DFT results

r2SCAN+rVV10 predicts that h-BN-like AlN with 33.3% Lu substitution on the cation sublattice, layers constrained to be planar (in-plane lattice fixed to that of wurtzite (0001) at +2% biaxial strain, one Al32Lu16N48 special quasirandom structure) (remark: the same calculation in HSE06 missed its lab check) has a calculated band gap (counting any defect levels) of 1.76 eV.

HSE06 on r2SCAN+rVV10 geometries predicts that Ga-substituted m-phase ZrO2 (P21/c) with a Ga cation fraction of 6.25% and a compensating O-vacancy fraction of 1.56% (coherent with the (001) plane of the polar phase at -2% biaxial strain, in its own most stable orientation, one SQS supercell (Zr30Ga2O63)) (remark: not checked against measurements) has a calculated band gap (counting any defect levels) of 5.19 eV.

DFT (r2SCAN) gives orthorhombic antipolar Hf0.5Zr0.5O2 (space group No. 61, Pbca) containing cobalt on 3.12% of its cation sites and charge-balancing oxygen vacancies on 1.56% of its O sites (relaxed lattice parameters and positions (zero stress), one Zr16Hf15CoO63 SQS, no configurational averaging) (remark: not checked against measurements) a calculated band gap (counting any defect levels) of 2.20 eV.

HSE06 on r2SCAN+rVV10 geometries predicts that P21/c ZrO2 with 6.25% of the cations replaced by Ce (relaxed lattice parameters and positions (zero stress), one Zr30Ce2O64 SQS, no configurational averaging) (remark: not checked against measurements) has a calculated band gap (counting any defect levels) of 4.09 eV.

HSE06 on r2SCAN+rVV10 geometries predicts that polar orthorhombic (Pca21) Hf0.5Zr0.5O2 with Gd on 12.5% of the cation sites and compensating vacancies on 3.12% of the O sites ((001) film at -2% biaxial strain, one quasi-random Hf14Zr14Gd4O62 cell) (remark: not checked against measurements; 4f levels left out) has a calculated band gap (counting any defect levels) of 5.36 eV.

r2SCAN+rVV10 predicts that antipolar orthorhombic (Pbca) HfO2 with Ni on 3.12% of the cation sites and compensating vacancies on 1.56% of the O sites (stress-free, one quasi-random Hf31NiO63 cell) (remark: not checked against measurements) has a calculated band gap (counting any defect levels) of 2.55 eV.

DFT (r2SCAN) predicts that La-substituted m-phase ZrO2 (P21/c) with a La cation fraction of 6.25% and a compensating O-vacancy fraction of 1.56% (coherent with the (001) plane of the polar phase at -2% biaxial strain, in its own most stable orientation, one SQS supercell (Zr30La2O63)) (remark: not checked against measurements) has a calculated band gap (counting any defect levels) of 4.03 eV.

HSE06 on r2SCAN+rVV10 geometries predicts that wurtzite GaN with Ca on 16.7% of the cation sites and Ge on 16.7% of the cation sites (stress-free, one quasi-random Ga32Ca8Ge8N48 cell, lowest unconstrained path found for polarization reversal in 48 formula units) has a calculated band gap (at the transition state) of 2.08 eV.

HSE06 on r2SCAN+rVV10 geometries predicts that polar orthorhombic (Pca21) ZrO2 with Al on 12.5% of the cation sites and Ta on 12.5% of the cation sites (stress-free, one quasi-random Zr24Al4Ta4O64 cell, uniform polarization reversal with the polar and spacer layers swapping roles) has a calculated band gap (at the transition state) of 5.47 eV.

HSE06 on r2SCAN+rVV10 geometries predicts that 3.12 cat.% La + 3.12 cat.% Sc co-doped tetragonal HfO2 (P42/nmc) with compensating O vacancies on 1.56% of O sites (relaxed lattice parameters and positions (zero stress), one Hf30LaScO63 SQS, no configurational averaging) (remark: not checked against measurements; the tetragonal cell is distorted, and is tetragonal only on average) has a calculated band gap (counting any defect levels) of 5.93 eV.

HSE06 on r2SCAN+rVV10 geometries predicts that Ca/Mo co-substituted Pca2₁ HfO2 (Ca on 6.25% of cation sites, Mo on 6.25% of cation sites) (relaxed lattice parameters and positions (zero stress), one Hf28Ca2Mo2O64 SQS, no configurational averaging) (remark: not checked against measurements) has a calculated band gap (counting any defect levels) of 3.13 eV.

r2SCAN+rVV10 predicts that h-BN-like AlN with 25% Yb substitution on the cation sublattice, layers constrained to be planar (relaxed lattice parameters and positions (zero stress), one Al36Yb12N48 SQS, no configurational averaging) (remark: the same calculation in HSE06 missed its lab check; 4f levels left out) has a calculated band gap (counting any defect levels) of 2.27 eV.